When amorphous Hf-Sr-Sc-O-N (cation ratio Hf:Sr:Sc = 64:22:14, N/(N+O) = 0.18) is calculated with r2SCAN+rVV10 (remark: a learned potential made the glass), the specific heat capacity in the harmonic approximation at 100 K is 0.138 J/(g K), the specific heat capacity in the harmonic approximation at 150 K is 0.198 J/(g K), the specific heat capacity in the harmonic approximation at 200 K is 0.245 J/(g K), the specific heat capacity in the harmonic approximation at 250 K is 0.279 J/(g K), the specific heat capacity in the harmonic approximation at 300 K is 0.304 J/(g K) and the specific heat capacity in the harmonic approximation at 400 K is 0.335 J/(g K).
We ran r2SCAN+rVV10 on amorphous Ge–Sb–Se (17 at.% Ge, 27 at.% Sb and 56 at.% Se) (remark: a learned potential made the glass) and found that its specific heat capacity in the harmonic approximation at 500 K is 0.275 J/(g K) and its specific heat capacity in the harmonic approximation at 600 K is 0.276 J/(g K).
When amorphous W–Cu–P (80 at.% W, 15 at.% Cu and 5 at.% P) is calculated with DFT-r2SCAN (remark: a learned potential made the glass), the specific heat capacity in the harmonic approximation at 100 K is 0.108 J/(g K), the specific heat capacity in the harmonic approximation at 150 K is 0.131 J/(g K), the specific heat capacity in the harmonic approximation at 200 K is 0.141 J/(g K), the specific heat capacity in the harmonic approximation at 250 K is 0.147 J/(g K), the specific heat capacity in the harmonic approximation at 300 K is 0.150 J/(g K) and the specific heat capacity in the harmonic approximation at 400 K is 0.153 J/(g K).
When amorphous Sn0.58In0.31Ge0.11Ox is calculated with r2SCAN+rVV10 (remark: a learned potential made the glass), the specific heat capacity in the harmonic approximation at 100 K is 0.161 J/(g K), the specific heat capacity in the harmonic approximation at 150 K is 0.238 J/(g K), the specific heat capacity in the harmonic approximation at 200 K is 0.299 J/(g K), the specific heat capacity in the harmonic approximation at 250 K is 0.344 J/(g K), the specific heat capacity in the harmonic approximation at 300 K is 0.378 J/(g K) and the specific heat capacity in the harmonic approximation at 400 K is 0.421 J/(g K).
We ran r2SCAN+rVV10 on amorphous Si–C–N–O (39 at.% Si, 41 at.% C, 13 at.% N and 7 at.% O, density 2.547 g/cm³) (remark: a learned potential made the glass) and found that its specific heat capacity in the harmonic approximation at 500 K is 1.03 J/(g K) and its specific heat capacity in the harmonic approximation at 600 K is 1.10 J/(g K).
We ran DFT-r2SCAN on amorphous Fe75P18W7 (remark: a learned potential made the glass) and found that its specific heat capacity in the harmonic approximation at 500 K is 0.399 J/(g K) and its specific heat capacity in the harmonic approximation at 600 K is 0.403 J/(g K).
We ran r2SCAN+rVV10 on amorphous Si0.51K0.28B0.16Li0.05Ox (remark: a learned potential made the glass; the cells have voids) and found that its specific heat capacity in the harmonic approximation at 100 K is 0.343 J/(g K), its specific heat capacity in the harmonic approximation at 150 K is 0.482 J/(g K), its specific heat capacity in the harmonic approximation at 200 K is 0.594 J/(g K), its specific heat capacity in the harmonic approximation at 250 K is 0.688 J/(g K), its specific heat capacity in the harmonic approximation at 300 K is 0.766 J/(g K) and its specific heat capacity in the harmonic approximation at 400 K is 0.885 J/(g K).
We ran DFT-r2SCAN on amorphous Fe–Co–Hf–B (46 at.% Fe, 13 at.% Co, 10 at.% Hf and 31 at.% B) (remark: a learned potential made the glass) and found that its specific heat capacity in the harmonic approximation at 500 K is 0.423 J/(g K) and its specific heat capacity in the harmonic approximation at 600 K is 0.433 J/(g K).